According to GGA-PBEsol, Ca2Zn3La (P4/mmm) has a volume of 24.1 Å³ per atom.